Q: What does LDA give for Mg2PBr (11-20) (space group R3m) (16.9 Å thick film) (remark: doubtful: it includes the strain energy of another functional's geometry)?
A: The surface energy γ is 0.42 J/m^2.

Task: estimate the PBEsol result for B20 NiSi (001) (space group P2_13) (9.0 Å thick film) (remark: doubtful: it includes the strain energy of another functional's geometry).
Answer: surface energy γ 1.34 J/m^2

Task: estimate the PBEsol result for ordered GaP0.2As0.4Sb0.4 (11-20) (space group R3m) (6.2 Å thick film).
Answer: surface energy γ 0.62 J/m^2

Task: estimate the PET-MAD-S 1.6+D3(BJ) (machine-learned potential) result for chalcopyrite SnCdAs2 (110) (8.7 Å thick film).
Answer: surface energy γ 0.69 J/m^2